Computed values

Q: What does DFT-LDA give for a Li-on-Al substitution in purple plague (gold dialuminide) (1 of 32 replaced) (remark: doubtful: it includes the strain energy of another functional's geometry)?
A: The substitution energy is 0.19 eV.